We ran HSE06 on ordered BeSiSb1.5P0.5 [C2, no. 5] and found that its calculated lowest direct bandgap is 1.29 eV.
When K2ZrTe3 [P2_1/c, no. 14] is calculated with r2SCAN+rVV10, the formation energy is -1.21 eV per atom.
We ran Boltzmann equation in r2SCAN on LiYSiO4 [P2_1/c, no. 14] and found that its r2SCAN BTE coherent share of κ_lat at 300 K is 6.13 %, its ratio of largest to smallest principal lattice thermal conductivity at 300 K from the phonon Boltzmann equation at the r²SCAN level is 1.48, its r2SCAN phonon thermal conductivity κph in the direction of poorest heat conduction at 300 K is 5.47 W m-1 K-1, its mean fractional phonon linewidth at T = 300 K from r²SCAN Boltzmann transport calculations is 1.70 % and its orientation-averaged phonon thermal conductivity at 300 K from r²SCAN Boltzmann transport calculations is 6.83 W m-1 K-1.
We ran GW (G₀W₀@r2SCAN) on rhombohedral Sb2Se3 (start: r²SCAN) and found that its calculated band gap Eg is 0.40 eV. Experiment gives Sb2Se3 (phase not stated) a band gap of 1.2 eV (direct, approximate value).
We ran r2SCAN+rVV10 on In2Te5 [C2/m, no. 12] and found that its shear modulus G is 13 GPa and its elastic modulus (E) is 31 GPa.
We ran r²SCAN on Fe6AlB2 [Immm, no. 71] and found that its incompressibility is 181 GPa.
When La4Al2O9 [P2_1/c, no. 14] is calculated with HSE06, the net magnetization is 0.00 Bohr magnetons per atom.
We ran r2SCAN, static, by perturbation theory on smirnite (Bi2O2(TeO3)) and found that its maximum co-polarised NLO coefficient d in the static limit is 6.26 pm/V and its static Kurtz–Perry effective NLO coefficient dKP is 3.83 pm/V.
We ran r²SCAN on InAlO3 [P6_3/mmc, no. 194] and found that its electron band mass is 0.30 m0.
When BaMn2O(PO4)2 [C2, no. 5] is calculated with PBEsol, Reuss's bound at 300 K, the Reuss-averaged bulk modulus at 300 K (PBEsol) is 55.7 GPa.
We ran HSE06 on BaSn2P2 [R-3m, no. 166] and found that its formation energy is -0.54 eV per atom.
When the Co2GeAs (10-1) surface [P2_1/c, no. 14] (spin-restricted) is calculated with r²SCAN, the workfunction is 4.97 eV.
We ran r²SCAN on Mg3ZnGa3 [C2/m, no. 12] and found that its D_calc is 4.36 g/cm³, its decomposition energy (negative if stable) is 26 meV/atom, its E_coh per atom is 2.30 eV per atom and its DOS(EF) is 0.28 per eV per atom.
When O3-NaTiO2 is calculated with r2SCAN+DMFT at 600 K (remark: with mostly assumed scattering), the κe(600 K) from paramagnetic DMFT is 11.6 W m-1 K-1.
We ran r²SCAN on Mg2RhGe [P6_3/mmc, no. 194] and found that its intermediate-to-maximum principal plasma frequency ratio is 1, its α_sol (flat surface) is 44 %, its visible light transmittance of a film 10 nm thick is 36 %, its LSPR quality factor −ε′/ε″ (λ = 633 nm) is 0.07, its spectral reflectance at 633 nm is 56 % and its polarization-dependent reflectance difference (633 nm) is 22 points.
We ran r²SCAN on Au3Hg7 [Im-3m, no. 229] and found that its calculated band gap Eg is 0.00 eV.
We ran r²SCAN on AuScS2 [R-3m, no. 166] and found that its κL along the highest-κ direction at 300 K (r2SCAN, BTE) is 9.49 W m-1 K-1.
When ordered BeSn0.5Ge0.5As2 [I-4, no. 82] is calculated with HSE06, the calculated lowest direct bandgap is 1.62 eV.
When the V5Ga2C3 (01-12) surface [R-3m, no. 166] is calculated with r²SCAN, the surface energy is 2.05 J m⁻².
We ran strained cells' stresses (r2SCAN) on Ta2Ni3Se8 [Pbam, no. 55] and found that its P-wave modulus (AMSET input) is 65 GPa.
When the orthorhombic BaCl2 (010) surface [Pnma, no. 62] is calculated with r²SCAN, the surface energy is 0.33 J m⁻².
When NaSb3O4Cl2 [Amm2] is calculated with r2SCAN+rVV10, the κ_lat along the a axis at 300 K from the phonon Boltzmann equation in r2SCAN is 4.12 W m-1 K-1, the b-axis κl at T = 300 K obtained by solving the BTE with the r²SCAN functional is 3.81 W m-1 K-1, the lattice thermal conductivity along [001] at 300 K obtained by solving the BTE with r2SCAN force constants is 1.23 W m-1 K-1, the phonon mean free path at which the normalized cumulative κL reaches 0.5 (BTE with r2SCAN, T = 300 K) is 13.1 nm, the mean κ_lat at 300 K with no phonon–isotope scattering (r2SCAN phonon BTE) is 3.06 W m-1 K-1 and the four-phonon scattering rate of heat-carrying phonons normalized to their total rate at 300 K (Boltzmann equation, r2SCAN functional) is 7.7 %.
We ran r²SCAN on the CdSiAsP (221) surface [Cc, no. 9] and found that its surface energy is 0.74 J m⁻².
We ran r²SCAN on the (010) surface of Ba4InNbO8 [Cmmm] and found that its ionization potential (IP) is 3.65 eV.